Task: estimate the HSE06-D3(BJ)//r²SCAN+rVV10 result for the reaction O-Hf(NEtMe)3* + Me2NNH2 → O-Hf(NEtMe)2(NHNMe2)* + HNEtMe (co-reactant's ligand exchange; following O-H* + Hf(NEtMe)4 → O-Hf(NEtMe)3* + HNEtMe; the grafted Hf is bonded to one O and one OH of the surface) on α-cristobalite SiO₂(101) surface with a single-silanol density of 4.9 nm⁻² (A = 1.63 nm² per surface cell) (remark: not checked against measurements).
Answer: adsorption energy before reaction (negative if bound) -1.07 eV, reaction energy (from the separated reactants to the separated products) -0.10 eV, reaction energy (from the separated reactants to the separated products, at the best site found) -0.39 eV, reaction energy (from the separated reactants to the adsorbed products, before desorption) -0.15 eV and desorption energy of the gaseous product 0.05 eV

Task: estimate the optB88-vdW//rev-vdW-DF2 result for the reaction H2* + F* → HF* + H* on Mo(110) precovered with 8.0 O per nm² (in-plane cell area 1.12 nm²) (remark: not checked against measurements).
Answer: reaction energy (each species adsorbed separately) 0.47 eV

Task: estimate the PBEsol ΔSCF on r²SCAN+rVV10 geometries result for a surface P atom (bonded to H and 3 In; 0.4 Å below the adsorbate-free surface's top heavy atom) beside reacted HCl (split into Cl (on In) and H (on P)) on clean InP(110) surface (surface coverage 0.68 nm⁻²) (remark: its lab check passed, but had no case like this; other products may be lower).
Answer: core-level P 2p3/2 binding energy (from the vacuum level of the adsorbate-free surface, calibrated to one measured line) 134.28 eV and core-level P 2p3/2 binding-energy shift (relative to the substrate's own line) 0.77 eV

Task: estimate the r²SCAN + dilute-defect thermodynamics result for interstitial Zr in ZrAl (Cmcm) (having pushed one Al off its site) (remark: not checked against measurements; may depend on the cell's size).
Answer: effective formation energy at low temperature (stoichiometric crystal) 3.65 eV

Q: What does r²SCAN with HSE06 band edges give for As at an interstitial site in cubic scandium oxide (under the most favourable growth conditions for the dopant, Δμ_As = 0 eV relative to the elemental phase) (remark: a lower state may be missing; the guest may have taken a host atom's site; not checked against measurements)?
A: The formation energy with Fermi level at valence band top (charge -3) is 18.07 eV.

Q: What does optB88-vdW//rev-vdW-DF2 give for hydrogen adatom layer on the NiAl(110) surface exposing both aluminum and nickel (in-plane cell area 0.94 nm²) (remark: not checked against measurements; the surface itself rearranges)?
A: The mean formation energy per adsorbate (21.3 per nm², against H2(g)) is 0.04 eV and the mean formation energy per adsorbate (23.4 per nm², against H2(g)) is 0.08 eV.

Task: estimate the rev-vdW-DF2 result for AlH₂F* → AlHF* + H* on the Al-terminated Al₃Ti(110) surface (remark: this method missed its lab check).
Answer: activation barrier from the adsorbed reactant 0.39 eV and energy of the transition state relative to the gas-phase reactant -1.44 eV

Task: estimate the LAK ΔSCF on r²SCAN geometries result for a Ti atom (bonded to 1 F at 1.92 Å and 5 N at 2.08 to 2.17 Å; bonded to the added F; in the electrode's outer plane) at F on O's site (1.9 Å into the amorphous HfO2 from the electrode's outer plane) in a stack of amorphous HfO₂ film with TiN(001) top and bottom electrodes and 5.2 × 10¹⁴ cm⁻² of extra oxygen (remark: atoms' shifts narrowly missed their lab check; one small model of the interface; the stack has a lower, rebuilt form).
Answer: core-level Ti 2p binding-energy shift (relative to the same atom without the defect) 0.06 eV

Task: estimate the DFT-LDA result for polar orthorhombic (Pca21) HfO2 with Nd on 12.5% of the cation sites and compensating vacancies on 3.12% of the O sites (stress-free, one quasi-random Hf28Nd4O62 cell) (remark: not checked against measurements; the polar phase is strongly distorted).
Answer: Hill bulk modulus 222 GPa and Hill shear modulus 96 GPa

Q: What does r2SCAN meta-GGA give for an O atom (bonded to 3 Ga; 3.01 Å from the defect) at interstitial H (charge -1; as H on metal; nearest metals Zn at 1.6 Å, In at 1.9 Å, Zn at 2.6 Å, Ga at 3.0 Å and In at 3.3 Å) in amorphous InGaZnO4 (remark: such values missed their lab check; a learned potential made the glass; usually not the lowest form at this charge)?
A: The quadrupole coupling C_Q of ¹⁷O is 5.14 MHz and the field-gradient asymmetry η is 0.41.

Q: What does HSE06 ΔSCF on r²SCAN geometries give for substitutional Al on the Zr site paired with substitutional F on the O site in m-zirconia (charge 0, on the O site with 3 Zr at 2.05 to 2.16 Å, atom: Zr with 6 O at 2.04 to 2.25 Å and 1 F at 2.20 Å, 2.2 Å from the defect) (remark: such values missed their lab check, which had only other elements)?
A: The core-level Zr 3d binding-energy shift (relative to the perfect crystal) is 0.31 eV.

Q: What does r²SCAN on r²SCAN+rVV10 geometries give for a freestanding Hf₀.₅Zr₀.₅O₂ membrane with (001) faces and 6 cation layers, derived from the monoclinic P21/c polymorph (cations ordered in alternating Hf and Zr planes, 3 H₂O per surface, in-plane cell area 27 Å²) (remark: the same calculation in r2SCAN+rVV10 missed its lab check)?
A: The surface energy (mean of both faces, relative to the crystal and free H2O at 0 K) is -0.46 J/m2 and the energy change from the bare film (per H2O taken up, negative if favorable) is -1.178 eV.

Task: estimate the ωB97M-V on a saddle from the learned potential OrbMol-v2 result for the gas-phase protolysis Ru(CH3)Cp(CO)2 + HCl → RuCpCl(CO)2 + CH4 (remark: not checked against measurements; DFT didn't confirm this saddle).
Answer: transition-state electronic energy relative to the separated reactants (singlet path, step 2 of 2) 58.9 kJ/mol

Q: What does HSE06-D3(BJ)//r²SCAN+rVV10 give for the reaction Co(CH3CN)2* + 2 Cl* → Co vacancy + CoCl2(CH3CN)2(g) at a top Co atom (originally bonded to 5 Cl) on CoCl₂ (10-14) (surface area of 1.49 nm² per cell) (remark: not checked against measurements)?
A: The desorption energy of the etch product is 2.58 eV.

Q: What does r2SCAN meta-GGA give for an O atom (bonded to 3 Zn at 1.93 to 1.96 Å) in a-GaZnO (Ga:Zn = 1:5) (non-defective cell, melt-quench realization 1) (remark: such values missed their lab check; a learned potential made the glass)?
A: The quadrupole coupling C_Q of ¹⁷O is 4.32 MHz and the field-gradient asymmetry η is 0.58.

Task: estimate the ωB97M-V//ωB97X-D3(BJ) result for dissociative electron capture by gaseous GeH₃Cl to give GeH₂Cl + H⁻ (remark: not checked against measurements).
Answer: thermochemical threshold energy at 0 K 2.72 eV